Simulation summary

HSE06 run on CrRh (Cmmm), (100) face, 11.4 Å film finished: WF = 4.8 eV
r²SCAN+SOC run on Ba₂Sr₂Zn (I4/mmm), (101) face, 12.1 Å film finished: WF = 2.4 eV